First-principles data

compound  space group  case  expt.  method  remark  surface energy [J/m²]
(010) GaCd$_2$AgSe$_4$ surface  Cm  4.2 Å slab  -  GGA-PBEsol  -  0.24
(010) NbCrCa$_2$O$_6$ surface  P2$_1$/c  5.5 Å slab  -  r²SCAN  not the ground state  1.39
(11-20) WTa$_2$N$_3$ surface  P-6m2  7.3 Å slab  -  r²SCAN+SOC  doubtful: it includes the strain energy of another functional's geometry  2.68
(111) Ni surface  Fm-3m  10.0 Å slab  Ni (Fm-3m): mean surface energy 1.73 J/m²  CHGNet 0.3.0 (machine-learned potential)  -  1.72
(100) Ga$_2$IrTi$_5$ surface  I4/mmm  11.3 Å slab  -  r²SCAN  -  1.94
(100) BZrN$_2$Cl surface  I-4m2  5.9 Å slab  -  GGA-PBEsol  -  0.77
(010) IrP$_2$ surface  P2$_1$/c  5.8 Å slab  -  r²SCAN+D3(BJ)-ATM  -  1.95
(11-20) AuCsF$_6$ surface  R-3  4.0 Å slab  -  r²SCAN  -  0.11